Computed values

Ba₈Cu₃In₄N₅ in No. 71 / r2SCAN+rVV10 / interband imaginary permittivity ε″ at 3 eV 11 / interband imaginary permittivity ε″ at 5 eV 4.8
AsTe₂ in No. 164 / r2SCAN+rVV10 / real part of the dielectric function at 633 nm -35 / imaginary permittivity ε″ at 633 nm 14
CoNiZn₂ in No. 123 / r2SCAN / plasma energy 3.72 eV / root-mean-square Fermi velocity 4.14 ×10⁵ m/s / bulk resistivity × electron mean free path 16.3 ×10⁻¹⁶ Ω m² / plasma frequency along the direction where it is lowest 3.59 eV / highest plasma frequency ω_p in any direction 3.79 eV / product of bulk resistivity and mean free path (ρ_0λ) along the optimal axis 16.2 ×10⁻¹⁶ Ω m²
C₈H₈N₂Se in No. 14 / r2SCAN+rVV10 / shortest H–N bond length 1.03 angstrom / shortest C–H bond length 1.08 angstrom / shortest C–N bond length 1.36 angstrom / shortest C–Se bond length 1.84 angstrom